Simulation summary

Formula	Symmetry	Case	Method	Remark	Result
KBiZrTiO6	Cm	-	DFT (PBEsol)	-	harmonic mean of the directional hole effective masses 0.962 m₀
ScInYGaN4	P2/m	+1.6% [100] uniaxial strain, lateral dimensions fixed	GLLB-SC	-	harmonic mean of the directional hole effective masses 0.630 m₀
Sc2In3Al2N7	R3m	-	DFT (r2SCAN)	-	harmonic mean of the directional hole effective masses 0.608 m₀
KNaNiF4	I4mm	-	DFT (PBEsol)	-	harmonic mean of the directional hole effective masses 1.241 m₀; maximum spin magnetic moment on a single atom 1.706 Bohr magnetons
InGaScAlSe6	R3	-	WC	-	harmonic mean of the directional hole effective masses 0.945 m₀
olivine-type lithium manganese arsenate	-	[001] axis strained uniaxially by +0.5%	DFT (PBE)	not the ground state	harmonic mean of the directional hole effective masses 2.219 m₀; maximum spin magnetic moment on a single atom 4.138 Bohr magnetons; E_strain 0.122 meV per atom; σ (uniaxial, tension positive) 0.651 GPa
W2MoO9	Cmmm	-	DFT (PBE)	doubtful: the gap is so narrow that the bands may be inverted	harmonic mean of the directional hole effective masses 1.914 m₀
ordered Cd0.2Zn0.8S	R3m	-	SCAN	-	harmonic mean of the directional hole effective masses 0.581 m₀
CdSnO2	P4/nmm	-	DFT (LDA)	-	harmonic mean of the directional hole effective masses 0.637 m₀
KMgLuN2	P-4m2	external pressure of 3 GPa	DFT (PBEsol)	doubtful	harmonic mean of the directional hole effective masses 1.824 m₀
ordered Hg0.125Cd0.875S0.75Se0.25	Cm	-	DFT (PBE)	-	harmonic mean of the directional hole effective masses 0.231 m₀
Sc4N3F3	C2	-	DFT (PBEsol)	-	harmonic mean of the directional hole effective masses 2.497 m₀
Ge2SiN4	Cc	-2% uniaxial strain along [010]	DFT (LDA)	doubtful	harmonic mean of the directional hole effective masses 1.333 m₀
ordered Sc0.5Al0.5N	Cm	-	DFT (PBE)	-	harmonic mean of the directional hole effective masses 3.177 m₀
Pb6SSe2Te3	C2	-	GLLB-SC	doubtful	harmonic mean of the directional hole effective masses 0.172 m₀
AuBiF4	Cmmm	-	DFT (PBE)	doubtful	harmonic mean of the directional hole effective masses 2.514 m₀